Within r2SCAN, Cu2ZnSiSeS3 (Cm, no. 8) is found to have a modulus of rigidity of 36 GPa and an elastic modulus (E) of 96 GPa.
CsLiO (P21/c, no. 14) was studied in r2SCAN+rVV10, where its E_form equals -1.6 eV/atom.
Within HSE06, BaGeSiO5 (P212121, no. 19) (carriers: electrons) is found to have a smallest principal electron effective mass (HSE06) of 0.51 m₀, an effective mass m* of electrons along the axis of largest mass from the HSE06 hybrid functional of 0.53 m₀, an assured electron density-of-states effective mass (HSE06) of 0.51 m₀, a N_v*K* (electrons, HSE06) of 1, an assured Fermi surface complexity factor for electrons from HSE06 of 1 and a smallest HSE06 direct gap between the first and second conduction bands near the band edge of 0.60 eV.
LaNb3O6 (P-62m, no. 189) was studied in r2SCAN, where its calculated density equals 6.26 g/cm3, its energy relative to competing phases equals -50 meV atom⁻¹ and its cohesive energy equals 7.02 eV/atom.
Within r2SCAN, the (010) surface of BiP9 (P21/c) is found to have a surface energy per unit area of 0.1 J m⁻².
Within r2SCAN, BaCu2O4 (I41/a, no. 88) is found to have an electronic part of the relative permittivity at the r²SCAN level of 8.25.
Within r2SCAN, GdLu2H3O3 (I-4m2, no. 119) is found to have an E_form of -2.4 eV/atom.
Within SCAN, Hg2Pt2O7 (Fd-3m, no. 227) is found to have a calculated E_gap of 0.0 eV.
Within r2SCAN, TaW3B4 (Pmm2, no. 25) is found to have an average volume per atom of 11 Å³ per atom.
The (100) surface of Mg4Pd5Sb4 (P-4m2) was studied in RPBE, where its RPBE adsorption energy of H equals -0.15 eV.
PdTiF8 (C2, no. 5) was studied in r2SCAN+rVV10, where its average volume per atom equals 12 Å³ per atom.
ThPt3 (Cmcm, no. 63) was studied in r2SCAN, where its modulus of rigidity equals 32 GPa and its elastic modulus (E) equals 91 GPa.
Sc3TlB5 (P-3m1, no. 164) was studied in r2SCAN, where its largest atom-resolved magnetic moment equals 0.13 μ_B, its magnetic polarization J equals 0.05 T and its abs((N_↑ − N_↓)/(N_↑ + N_↓)) at E_F equals 8 %.
NaTi9S16 (P-3m1, no. 164) was studied in r2SCAN, where its K_0 equals 39 GPa.
Ag4MgCd8In3Se15I (Pm) was studied in HSEsol, where its net magnetic moment μ equals 0.0 Bohr magnetons per atom.
Within r2SCAN+rVV10, YAl3V4O16 (R-3, no. 148) (nonmagnetic calculation) is found to have a calculated density of 3.64 g/cm3 and a cohesive energy of 6.20 eV/atom.